Calculated properties

| Compound | Symmetry | Case | Theory | Remark | Result |
|---|---|---|---|---|---|
| β-Ga2O3 | C2/m | sodium dopant on a gallium site, charge -2, at a 6-fold site of Ga, Cs symmetry, atom: the defect's Na, with 6 O as neighbours | PBEsol at r2SCAN's lattice | - | Einstein wavenumber ν̃_E in the stiffest direction with the remaining atoms held fixed (supercell of 80 sites, one k-point) 342 1/cm |
| orthorhombic N2 O1 Si2 | Cmc2_1 | phosphorus dopant on a silicon site complexed with a phosphorus dopant on a silicon site, charge -2, C1 symmetry, atom: the defect's P, with 3 N and 1 O as neighbours | r²SCAN | - | Einstein frequency along the stiffest axis (all other atoms fixed) 798 1/cm; single-atom vibrational frequency along the axis of intermediate stiffness with all other atoms frozen 626 1/cm; Einstein wavenumber along the softest principal axis (all other atoms fixed) 575 1/cm |
| wurtzite GaN | P6_3mc | manganese dopant on a gallium site complexed with interstitial beryllium, charge +2, Cs symmetry, atom: the defect's Be, with 3 N and 5 Ga as neighbours | r²SCAN | - | Einstein frequency along the stiffest axis (all other atoms fixed) 779 1/cm; single-atom vibrational frequency along the axis of intermediate stiffness with all other atoms frozen 718 1/cm; Einstein wavenumber along the softest principal axis (all other atoms fixed) 504 1/cm |
| h-BN | - | oxygen dopant on a nitrogen site complexed with a boron vacancy, at the measured lattice, charge 0, C2v symmetry, atom: the defect's O, with 2 B as neighbours | RPBE | - | Einstein frequency along the stiffest axis (all other atoms fixed) 919 1/cm |
| wurtzite AlN | - | native nitrogen interstitial complexed with a native nitrogen interstitial, charge +1, C1 symmetry, atom: the other of the defect's two N, with 2 N and 2 Al as neighbours | r²SCAN | - | Einstein frequency along the stiffest axis (all other atoms fixed) 1090 1/cm; single-atom vibrational frequency along the axis of intermediate stiffness with all other atoms frozen 849 1/cm; Einstein wavenumber along the softest principal axis (all other atoms fixed) 317 1/cm |
| zinc blende SiC | - | carbon antisite on the silicon site complexed with an oxygen dopant on a carbon site, 3C polytype, charge +1, C3v symmetry, atom: the defect's O, with 3 Si as neighbours | r²SCAN | - | Einstein frequency along the stiffest axis (all other atoms fixed) 502 1/cm; single-atom vibrational frequency along the axis of intermediate stiffness with all other atoms frozen 499 1/cm; Einstein wavenumber along the softest principal axis (all other atoms fixed) 423 1/cm |
| zinc-blende InP | F-43m | Se on P's site next to interstitial H, charge 0, C3v symmetry, atom: the defect's H, with 1 In as neighbours | r²SCAN | - | Einstein frequency along the stiffest axis (all other atoms fixed) 1323 1/cm; single-atom vibrational frequency along the axis of intermediate stiffness with all other atoms frozen 694 1/cm; Einstein wavenumber along the softest principal axis (all other atoms fixed) 691 1/cm |
| HfZrO4 | Pc | N on O's site next to Y on Zr's site, polar orthorhombic phase, Hf and Zr in alternate (001) planes, charge +1, at a 3-fold site of O, C1 symmetry, atom: the defect's N, with 1 O, 2 Hf and 1 Y as neighbours | r²SCAN | - | Einstein frequency along the stiffest axis (all other atoms fixed) 821 1/cm; single-atom vibrational frequency along the axis of intermediate stiffness with all other atoms frozen 577 1/cm; Einstein wavenumber along the softest principal axis (all other atoms fixed) 345 1/cm |
| monoclinic ZrO2 | P21/c | Si on Zr's site next to interstitial F, charge -1, C1 symmetry, atom: the defect's F, with 1 Si and 7 O as neighbours | r²SCAN | - | Einstein frequency along the stiffest axis (all other atoms fixed) 798 1/cm; single-atom vibrational frequency along the axis of intermediate stiffness with all other atoms frozen 360 1/cm; Einstein wavenumber along the softest principal axis (all other atoms fixed) 342 1/cm |
| HfO2 | Pca21 | N on O's site next to Ta on Hf's site, charge +1, at a 3-fold site of O, C1 symmetry, atom: the defect's N, with 1 Ta, 2 Hf and 4 O as neighbours | r²SCAN | - | Einstein frequency along the stiffest axis (all other atoms fixed) 684 1/cm; single-atom vibrational frequency along the axis of intermediate stiffness with all other atoms frozen 450 1/cm; Einstein wavenumber along the softest principal axis (all other atoms fixed) 364 1/cm |
| diamond-cubic Ge | Fd-3m | S on Ge's site next to interstitial F, at the measured lattice, charge +1, C3v symmetry, atom: the defect's F, with 1 Ge as neighbours | r²SCAN | the cell may be too small | Einstein frequency along the stiffest axis (all other atoms fixed) 437 1/cm; single-atom vibrational frequency along the axis of intermediate stiffness with all other atoms frozen 239 1/cm; Einstein wavenumber along the softest principal axis (all other atoms fixed) 237 1/cm |
| cubic diamond (C) | - | germanium at a substitutional site complexed with oxygen at a substitutional site, charge 0, Cs symmetry, atom: the defect's O, with 2 C and 1 Ge as neighbours | r²SCAN | - | Einstein frequency along the stiffest axis (all other atoms fixed) 900 1/cm; single-atom vibrational frequency along the axis of intermediate stiffness with all other atoms frozen 866 1/cm; Einstein wavenumber along the softest principal axis (all other atoms fixed) 497 1/cm |
| α-quartz SiO2 | P3221 | Ga on Si's site next to S on O's site, charge +1, C1 symmetry, atom: the defect's S, with 1 O, 1 Si and 1 Ga as neighbours | HSE06 at r2SCAN's lattice | - | Einstein frequency along the stiffest axis (all other atoms fixed) 510 1/cm |
| romarchite (SnO) | - | nitrogen dopant on an oxygen site complexed with interstitial hydrogen, charge 0, C1 but nearly Cs symmetry, atom: the defect's N, with 1 H and 3 Sn as neighbours | r²SCAN | - | Einstein frequency along the stiffest axis (all other atoms fixed) 915 1/cm; single-atom vibrational frequency along the axis of intermediate stiffness with all other atoms frozen 515 1/cm; Einstein wavenumber along the softest principal axis (all other atoms fixed) 493 1/cm |
| cubic Y2O3 | Ia-3 | Ca on Y's site next to N on O's site, charge +3, C1 symmetry, atom: the defect's N, with 2 O, 1 Ca and 3 Y as neighbours | r²SCAN | - | Einstein frequency along the stiffest axis (all other atoms fixed) 867 1/cm; single-atom vibrational frequency along the axis of intermediate stiffness with all other atoms frozen 708 1/cm; Einstein wavenumber along the softest principal axis (all other atoms fixed) 205 1/cm |
| 2H-WSe2 | P63/mmc | Cl on Se's site next to N on Se's site, 2H polytype, at the measured lattice, charge 0, C3v symmetry, atom: the defect's N, with 3 W as neighbours | r²SCAN | - | Einstein frequency along the stiffest axis (all other atoms fixed) 605 1/cm; single-atom vibrational frequency along the axis of intermediate stiffness with all other atoms frozen 601 1/cm; Einstein wavenumber along the softest principal axis (all other atoms fixed) 553 1/cm |